SevenNet-0 (machine-learned potential) gives TaPbSe$_{2}$ (P$\bar{6}$m2) a formation enthalpy of -0.66 eV atom⁻¹.

DFT-PBE gives NbW3 (Cmmm) (remark: doubtful: it includes the strain energy of another functional's geometry) a formation enthalpy of -0.04 eV atom⁻¹.

DFT (LDA) predicts that a 2D sheet of GeTe$_{3}$S (Cm) (1-layer) (remark: doubtful: it includes the strain energy of another functional's geometry) has a formation enthalpy of 0.05 eV atom⁻¹.

DFT-PBE predicts that Li$_{2}$Pt$_{3}$SN$_{8}$ (R$\bar{3}$m) has a formation enthalpy of 0.70 eV atom⁻¹.